First-principles data

pristine rutile GeO2(110), reaction Ge(HCOO)4* + 4 H* (on O) → Ge vacancy holding 4 H + Ge(HCOO)4(g) at a top Ge atom (originally bonded to 5 O), 1.43 nm² cell; RPBE//r2SCAN+rVV10 (remark: not checked against measurements; a state may be metastable; sensitive to the slab's thickness); ΔE_des of the etch product -0.07 eV
amorphous In-Ga oxide (In:Ga = 1:1), In atom (with a share of the trapped electrons; neighbours O at 2.09, 2.17, 2.18 and 2.25 Å; nearest metal In at 3.02 Å; 2.69 Å from the defect) at interstitial H (charge -1; as a hydroxyl; nearest metals Ga at 2.3 Å, In at 2.6 Å, In at 2.7 Å, Ga at 2.7 Å and Ga at 2.7 Å); HSE06 ΔSCF on r2SCAN geometries (remark: not checked against measurements; a learned potential made the glass; metals trap two of the electrons, and in HSE06 such forms are almost never as stable as charge +1; includes a lasting rearrangement of the glass; without the cell's charged background, about 0.2 eV higher per unit of positive charge); indium 3d core-level binding energy minus its mean value in the film without defects -0.70 eV
amorphous indium gallium zinc oxide with an atomic ratio of In:Ga:Zn = 3:1:1, In atom (bonded to 4 O; to 6 O without the defect; 2.21 Å from the defect) at an O vacancy (charge 0; the missing O was bonded to 2 In, 1 Ga and 1 Zn; nearest metals Ga at 1.4 Å, In at 2.0 Å, In at 2.2 Å, Zn at 2.6 Å and Ga at 3.2 Å); r2SCAN (remark: such values missed their lab check, which had only other elements; a learned potential made the glass; it may ionize in a larger cell; the sign means little, as η is near 1); ¹¹⁵In quadrupolar coupling constant C_Q 277 MHz; ηQ 0.94
CH3CHCH3 on Al-terminated NiAl(100); rev-vdW-DF2; shortest C-Al distance (adsorbate C, surface Al) 2.04 Å; C–C bond length in the adsorbate 1.53 Å